Formula  Space group  Functional  Remark  ΔH_mix relative to InP (F-43m) and InSb (F-43m) [meV atom⁻¹]
ordered InSb0.25P0.75  P-43m, cubic  HSE06  doubtful: it includes the strain energy of another functional's geometry  47.00
In4Sb3P  P-43m  HSE06  doubtful: it includes the strain energy of another functional's geometry  39.07